{"formula": "Si replacing C near the SiO2/4H-SiC interfaces on both polar faces (model 3)", "case": "SiC side of interface 1 between Si-face 4H-SiC(0001) and SiO2, depth 3.8 Å, site with bonds to 4 Si", "xc": "r2SCAN meta-GGA", "remark": "one site in one model; shallow levels aren't counted", "most stable defect charge state at the valence-band edge of 4H-SiC [e]": 1, "equilibrium defect charge with EF aligned to the bottom of the conduction band of 4H-SiC [e]": 0.00}
{"formula": "a Si vacancy near the interface of Al2O3 on 4H-SiC(0001)", "case": "4.0 Å into the 4H-SiC from interface 2, the C face, (000-1), of 4H-SiC against Al2O3, at a site bonded to 4 C", "xc": "HISS", "remark": "one site in one model; shallow levels aren't counted; the defect moves or rebonds away from this site; includes a wider rearrangement of the stack; involves a charge that breaks a bond of the interface's own", "most stable defect charge state at the valence-band edge of 4H-SiC [e]": 2, "equilibrium defect charge with EF aligned to the bottom of the conduction band of 4H-SiC [e]": -3}